Q: What does r2SCAN+U+rVV10 give for FrBaCrF5 (space group I4/mmm)?
A: The density is 5.73 g/cm³ and the energy above competing phases is 103 meV/atom.

Task: estimate the r2SCAN+rVV10 result for monoclinic HgAu₂Se₂ (space group C2/m) (remark: the crystal is unstable).
Answer: energy given off on taking up O2 2.41 eV per molecule

Q: What does DFT (r2SCAN) give for monticellite (CaMgSiO4) (space group Pnma)?
A: The density is 3.06 g/cm³ and the cohesive energy is 6.05 eV/atom.
Measurements on it find a density of 3.016 g/cm³ (monticellite).

Q: What does DFT-PBE give for beta-cristobalite-type germania (space group I4̄2d)?
A: The formation energy is -1.59 eV per atom.
When GeO2 (phase not stated) is measured, the formation enthalpy is -580 kJ/mol (298 K).

Q: What does r2SCAN linear response give for tetragonal BaMn₂As₂ (barium manganese arsenide) (space group I4/mmm)?
A: The Curie-Weiss temperature by linear response is -2406 K.

Q: What does DFT (r2SCAN) give for orthorhombic VRuPt (space group Cmmm)?
A: The bulk modulus is 261 GPa.

Task: estimate the DFT-PBE result for tetragonal KZn₂Si₂ (space group I4/mmm).
Answer: density 3.80 g/cm³, energy above competing phases 60 meV/atom, cohesive energy 2.44 eV/atom and states at Fermi level 0.27 per eV per atom

Task: estimate the DFT (r2SCAN) result for rhombohedral Li₂Th₃Sb₂O₄ (space group R3̄m).
Answer: formation energy -2.59 eV per atom

Q: What does r2SCAN+rVV10 give for tetragonal Cs₄CuCl₅ (space group P4̄m2)?
A: The magnetic moment is 0.00 μB per atom.

Q: What does r2SCAN+D4 give for H2PO2Cl (space group P1)?
A: The density is 1.84 g/cm³ and the energy above competing phases is 65 meV/atom.

Task: estimate the hybrid DFT (HSE06) result for rhombohedral Cs₃Au₃Sb₂ (space group R3̄m).
Answer: calculated band gap 1.80 eV

Task: estimate the DFT-PBE result for cubic HgSc₂O₄ (space group Fd3̄m).
Answer: density 6.15 g/cm³, energy above competing phases 45 meV/atom and cohesive energy 5.56 eV/atom